Calculated properties

compound & symmetry & case & method & remark & result \\
\hline
α-quartz SiO$_2$ & P3$_2$21 & substitutional boron on the silicon site (B$_\text{Si}$), charge 0, spin 1/2, about C1 symmetry, nucleus: O with 2 Si at 1.60 to 1.62 Å, 2.59 Å from the atom with the most spin & r2SCAN on HSE06 geometries & in a test radical the isotropic part was over 25% off the all-electron value & ¹⁷O isotropic hyperfine coupling constant -5.14 MHz; anisotropic ¹⁷O hyperfine coupling constant b (A∥ = a + 2b) -10.9 MHz \\
ordered Hf$_{0.5}$Zr$_{0.5}$O$_2$ & Pc & substitutional antimony on the hafnium site (Sb$_\text{Hf}$), polar orthorhombic phase, Hf and Zr in alternate (001) planes, charge -2, spin 1/2, about C1 symmetry, nucleus: O with 2 Zr at 2.00 to 2.23 Å and 1 Hf at 2.11 Å, 2.23 Å from the atom with the most spin & PBEsol on HSE06 geometries & this charge is never the stable one; a lower, rearranged state exists & ¹⁷O isotropic hyperfine coupling constant -8.87 MHz; anisotropic ¹⁷O hyperfine coupling constant b (A∥ = a + 2b) -2.98 MHz; ¹⁷O nuclear quadrupole coupling e²Qq/h 1.34 MHz; net spin within the atom's Voronoi cell 0.052 electrons \\
rutile TiO$_2$ & P4$_2$/mnm & substitutional gallium on the titanium site (Ga$_\text{Ti}$), charge 0, spin 1/2, about C1 symmetry, nucleus: O with 3 Ti at 1.93 to 2.02 Å, 2.75 Å from the atom with the most spin, mean of 2 alike & PBEsol on HSE06 geometries & - & ¹⁷O isotropic hyperfine coupling constant -3.69 MHz; anisotropic ¹⁷O hyperfine coupling constant b (A∥ = a + 2b) -6.21 MHz; ¹⁷O nuclear quadrupole coupling e²Qq/h 0.93 MHz; net spin within the atom's Voronoi cell 0.039 electrons \\
HfO$_2$ & Pca2$_1$ & substitutional carbon on the oxygen site (C$_\text{O}$), charge -1, spin 1/2, on the O site with 4 Hf at a mean 2.18 Å, about C1 symmetry, nucleus: O with 4 Hf at 2.12 to 2.26 Å, 2.53 Å from the atom with the most spin & DD-PBE0 on HSE06 geometries & the electron may be partly the host's own & ¹⁷O isotropic hyperfine coupling constant -32.7 MHz; anisotropic ¹⁷O hyperfine coupling constant b (A∥ = a + 2b) -10.4 MHz; ¹⁷O nuclear quadrupole coupling e²Qq/h -1.12 MHz; net spin within the atom's Voronoi cell 0.067 electrons \\
sapphire (Al$_2$O$_3$) & - & carbon–vacancy complex (C$_\text{O}$–V$_\text{O}$), charge +1, spin 1/2, about C1 symmetry, nucleus: O with 4 Al at 1.87 to 1.98 Å, 2.82 Å from the atom with the most spin & HSE06 & - & ¹⁷O isotropic hyperfine coupling constant -9.68 MHz; anisotropic ¹⁷O hyperfine coupling constant b (A∥ = a + 2b) -2.95 MHz; ¹⁷O nuclear quadrupole coupling e²Qq/h 1.89 MHz; EFG asymmetry parameter η 0.86; net spin within the atom's Voronoi cell 0.017 electrons; PAW-sphere s spin population of the atom 0.001 electrons \\
bixbyite In$_2$O$_3$ & Ia-3 & substitutional chromium on the indium site (Cr$_\text{In}$), charge +1, spin 1, on the In site with 6 O at a mean 2.19 Å, about C2 symmetry, nucleus: O with 1 Cr at 1.91 Å and 3 In at 2.26 to 2.32 Å, 1.91 Å from the atom with the most spin, mean of 2 alike & DD-PBE0 on HSE06 geometries & - & ¹⁷O isotropic hyperfine coupling constant 2.95 MHz; anisotropic ¹⁷O hyperfine coupling constant b (A∥ = a + 2b) 4.78 MHz; ¹⁷O nuclear quadrupole coupling e²Qq/h -4.23 MHz; net spin within the atom's Voronoi cell -0.028 electrons \\
4H-SiC & - & oxygen–oxygen complex (O$_\text{C}$–O$_\text{C}$), 4H polytype, charge +1, spin 1/2, on the hexagonal site of C and the hexagonal site of C, about C1 symmetry, nucleus: O with 3 Si at 1.81 to 1.87 Å, part of the defect, 3.91 Å from the atom with the most spin & r2SCAN on HSE06 geometries & this charge is never the stable one; in a test radical the isotropic part was over 25% off the all-electron value & ¹⁷O isotropic hyperfine coupling constant -1.13 MHz; anisotropic ¹⁷O hyperfine coupling constant b (A∥ = a + 2b) -0.64 MHz \\
sinoite (Si$_2$N$_2$O) & - & oxygen–hydrogen complex (O$_\text{N}$–H$_\text{i}$), charge +1, spin 1/2, about C1 symmetry, nucleus: O with 3 Si at 1.77 to 1.80 Å, part of the defect, 2.9 Å from the atom with the most spin & r2SCAN on HSE06 geometries & this charge is never the stable one; in a test radical the isotropic part was over 25% off the all-electron value & ¹⁷O isotropic hyperfine coupling constant 0.07 MHz; anisotropic ¹⁷O hyperfine coupling constant b (A∥ = a + 2b) -0.72 MHz \\
tetragonal SrTiO$_3$ & - & substitutional aluminum on the titanium site (Al$_\text{Ti}$), charge 0, spin 1/2, about C1 symmetry, nucleus: O with 1 Al at 1.91 Å, 1 Ti at 1.91 Å and 3 Sr at 2.74 to 2.78 Å, 2.62 Å from the atom with the most spin & PBEsol on HSE06 geometries & this charge is never the stable one; some of the distortion may be the host's own & ¹⁷O isotropic hyperfine coupling constant -6.23 MHz; anisotropic ¹⁷O hyperfine coupling constant b (A∥ = a + 2b) -12.5 MHz; net spin within the atom's Voronoi cell 0.080 electrons \\
HfSiO4 & I41/amd & Al on Si's site, charge 0, spin 1/2, about Cs symmetry, nucleus: O with 1 Si at 1.63 Å and 2 Hf at 2.11 to 2.30 Å, 2.79 Å from the atom with the most spin, mean of 2 alike & HSE06 & a lower, rearranged state exists & ¹⁷O isotropic hyperfine coupling constant -4.62 MHz; anisotropic ¹⁷O hyperfine coupling constant b (A∥ = a + 2b) -5.30 MHz; ¹⁷O nuclear quadrupole coupling e²Qq/h 2.94 MHz; EFG asymmetry parameter η 0.88; net spin within the atom's Voronoi cell 0.028 electrons; PAW-sphere s spin population of the atom 0.001 electrons \\
InGaZnO4 & P2/m & Tc on Ga's site, Ga and Zn ordered in rows, charge +2, spin 1, about Cs symmetry, nucleus: O with 1 Tc at 1.78 Å and 2 Zn at 2.09 Å, 1.78 Å from the atom with the most spin & PBEsol on HSE06 geometries & - & ¹⁷O isotropic hyperfine coupling constant -1.77 MHz; anisotropic ¹⁷O hyperfine coupling constant b (A∥ = a + 2b) -11.2 MHz; ¹⁷O nuclear quadrupole coupling e²Qq/h 5.23 MHz; net spin within the atom's Voronoi cell 0.127 electrons \\
beta-Ga2O3 & C2/m & C on O's site next to interstitial H, charge 0, spin 1/2, on the O site with 3 Ga at a mean 1.91 Å, about Cs symmetry, nucleus: O with 3 Ga at 1.84 to 1.94 Å, 3.0 Å from the atom with the most spin, mean of 2 alike & r2SCAN on HSE06 geometries & this charge is never the stable one; in a test radical the isotropic part was over 25% off the all-electron value & ¹⁷O isotropic hyperfine coupling constant -7.12 MHz; anisotropic ¹⁷O hyperfine coupling constant b (A∥ = a + 2b) -2.90 MHz \\
monoclinic ZrO$_2$ & P2$_1$/c & oxygen vacancy (V$_\text{O}$), charge -1, spin 1/2, on the O site with 4 Zr at a mean 2.21 Å, about C1 symmetry, nucleus: O with 4 Zr at 2.13 to 2.30 Å, 3.94 Å from the atom with the most spin & PBEsol on HSE06 geometries & - & ¹⁷O isotropic hyperfine coupling constant -0.69 MHz; anisotropic ¹⁷O hyperfine coupling constant b (A∥ = a + 2b) -3.24 MHz; ¹⁷O nuclear quadrupole coupling e²Qq/h -1.29 MHz; net spin within the atom's Voronoi cell 0.043 electrons \\
α-quartz GeO$_2$ & - & germanium vacancy (V$_\text{Ge}$), charge -1, spin 1/2, about C1 symmetry, nucleus: O with 1 O at 1.45 Å and 1 Ge at 1.81 Å, part of the defect, 2.9 Å from the atom with the most spin & HSE06 & this charge is never the stable one & ¹⁷O isotropic hyperfine coupling constant -2.73 MHz; anisotropic ¹⁷O hyperfine coupling constant b (A∥ = a + 2b) -1.36 MHz; ¹⁷O nuclear quadrupole coupling e²Qq/h -18.3 MHz; EFG asymmetry parameter η 0.64; net spin within the atom's Voronoi cell 0.006 electrons; PAW-sphere p spin population of the atom 0.005 electrons \\
rocksalt MgO & - & hydrogen–hydrogen complex (H$_\text{i}$–H$_\text{i}$), charge +1, spin 1/2, about D2h symmetry, nucleus: O with 6 Mg at 2.09 to 2.11 Å, 2.75 Å from the atom with the most spin, mean of 2 alike & HSE06 & this charge is never the stable one & ¹⁷O isotropic hyperfine coupling constant -8.10 MHz; anisotropic ¹⁷O hyperfine coupling constant b (A∥ = a + 2b) -1.58 MHz; ¹⁷O nuclear quadrupole coupling e²Qq/h 0.38 MHz; EFG asymmetry parameter η 0.78; net spin within the atom's Voronoi cell 0.010 electrons; PAW-sphere s spin population of the atom 0.001 electrons \\